Simulation summary

r²SCAN run on MgBaK2P2O8 (space group P-3m1), Bi replacing P (Bi_P), 1 in 6 (remark: doubtful) finished: energy of substitution = 9.10 eV